[ωB97M-V/SMD//B3LYP-D4] HF2⁻ pathway for Si–O cleavage of the SiO_xN_y model cluster Si(OH)3-OSi(NH2)3 in water, 1 M etchant, 3 more waters treated explicitly, associative channel (remark: this method missed its lab check): Δ‡G at 25 °C (greatest increase from the reactants or any preceding local minimum) = 41.7 kJ mol⁻¹, log10(k_Eyring/s⁻¹) per bond at 25 °C with 1 mol/L etchant = 5.5, log_10 of the per-bond second-order Eyring rate constant (M⁻¹ s⁻¹) at 25 °C in the dilute limit = 7.5